DFT results

## amorphous hydrogenated silicon carbonitride (a-SiCN:H) containing 21 at.% hydrogen (Si46N32C26H28 model), reaction Si-N + HF → Si-F + H-N of one molecule with one Si-N bond, one site picked for a low product, d(Si–N) = 1.79 Å, CN(attacked Si) = 1 H + 3 N, CN(leaving N) = 3 Si, ∠Si–N–Si = 89° and 120° to this bond
PBE0-D3(BJ) on r²SCAN+rVV10 geometries results
remark: the glass is a bond-switching model; this glass's gap and easiest reactions may be those of defects; the highest of 2 saddles
theoretical gap of the cell at Γ (at the transition state): 3.08 eV

## monoclinic HfO2 of space group P21/c doped with Al (3.12% of cation sites) and Gd (3.12% of cation sites), compensated by vacancies on 1.56% of O sites, σ = 0, single SQS configuration, Hf30AlGdO63
PBEsol results
remark: not checked against measurements
shortest edge of the pseudocubic cell: 5.109 Å
middle edge of the pseudocubic cell: 5.174 Å
longest edge of the pseudocubic cell: 5.262 Å